DFT results

r2SCAN meta-GGA run on interstitial H near the interface of pseudomorphic Al0.25Ga0.75N on GaN(0001), 2.5 Å into the Al0.25Ga0.75N from interface 1, the Ga face, (0001), of GaN against Al0.25Ga0.75N, bonded to 1 N at charge +1, bonded to 3 Ga at charge -1 (remark: one site in one model; a metastable level in HSE06; the same calculation in HSE06 missed its lab check) finished: E(0/-1) − E_V, with E_V of GaN = 1.38 eV
HSE06 hybrid DFT run on a Ga dangling bond (backed by three N) with added Cl near the interface of SiO2 on the polar faces of GaN, 0.7 Å into the GaN from interface 1, the Ga face, (0001), of GaN against SiO2 (remark: one site in one model; a metastable level; a lower structure may be missing; the passivant also bonds to other atoms; this method missed its lab check) finished: E(+1/0) − E_V, with E_V of GaN = 0.09 eV
HISS run on vacant O site near the boundary between Al2O3 and GaN(0001), interface 1, GaN (0001) (Ga face)/amorphous Al2O3, d = 2.7 Å into the Al2O3, site bonded to 3 Al atoms (remark: one site in one model; includes a wider rearrangement of the stack; a nearby site is lower; a lower state of another sort isn't counted; not converged with the cell's size; a lower structure may be missing; the same calculation in HSE06 missed its lab check) finished: E(+2/0) − E_V, with E_V of GaN = 4.04 eV
r2SCAN meta-GGA run on N vacancy near the interface of a Si3N4 layer on the polar faces of GaN, interface 2, GaN (000-1) (N face)/amorphous Si3N4, d = 5.3 Å into the Si3N4, site bonded to 3 Si atoms (remark: one site in one model; the glass itself may hold the carrier; includes a wider rearrangement of the stack; the defect moves or rebonds away from this site; the same calculation in HSE06 missed its lab check) finished: E(+1/0) − E_V, with E_V of GaN = 1.61 eV